Computed values

HISS gives H interstitial close to the Si(111)/SiO$_{2}$ interface (1.2 Å into the amorphous SiO2 from interface 2, bonded to 1 O at charge +1, bonded to 1 Si at charge -1) (remark: one site in one model; shallow levels aren't counted; a stable charge may be missing) a stable charge with the Fermi level at the VBM of Si of 1 e and a stable charge with the Fermi level at the CBM of Si of -1 e.

HISS gives N on Si's site near the interface of Al2O3 on Si(001) (3.5 Å into the Si from interface 1, the upper (001) face of Si against Al2O3) (remark: one site in one model; shallow levels aren't counted; includes a wider rearrangement of the stack) a stable charge with the Fermi level at the VBM of Si of 1 e and a stable charge with the Fermi level at the CBM of Si of -1 e.

HISS predicts that a Si dangling bond (backed by two Si and one O) near the interface of HfO2/nitrided SiO2 on Si(001) (0.4 Å into the Si from interface 1, the upper (001) face of Si against SiO2) (remark: one site in one model; shallow levels aren't counted) has a stable charge with the Fermi level at the VBM of Si of 1 e and a stable charge with the Fermi level at the CBM of Si of 0.00 e.

TASK predicts that H_i near the interfaces of the Hf$_{0.5}$Zr$_{0.5}$O$_{2}$/SiO$_{2}$/Si(001) stack (1.0 Å into the Si from interface 1, the upper (001) face of Si against SiO2, bonded to 2 Si at charge +1, bonded to 1 Si at charge -1) (remark: one site in one model; shallow levels aren't counted; its depth differs with its charge) has a stable charge with the Fermi level at the VBM of Si of 1 e and a stable charge with the Fermi level at the CBM of Si of -1 e.

DFT (r2SCAN) predicts that missing O atom near the interface of a HfO$_{2}$ film on Si(001) (3.2 Å into the amorphous HfO2 from interface 2, the lower (001) face of Si against HfO2, at a site bonded to 3 Hf) (remark: one site in one model; shallow levels aren't counted; a lower structure may be missing) has a stable charge with the Fermi level at the VBM of Si of 2 e and a stable charge with the Fermi level at the CBM of Si of 1 e.

hybrid DFT (HSE06) predicts that interstitial H near the interface of Si3N4 on Si(001) (7.2 Å into the Si from interface 1, bonded to 2 Si at charge +1, bonded to 1 Si at charge -1) (remark: one site in one model; shallow levels aren't counted) has a stable charge with the Fermi level at the VBM of Si of 1 e and a stable charge with the Fermi level at the CBM of Si of -1 e.

TASK gives interstitial H near the interface of Si4O5N2 on Si(001) (0.9 Å into the Si from interface 1, bonded to 1 N at charge +1, bonded to 1 Si at charge -1) (remark: one site in one model; shallow levels aren't counted; its depth differs with its charge) a stable charge with the Fermi level at the VBM of Si of 1 e and a stable charge with the Fermi level at the CBM of Si of -1 e.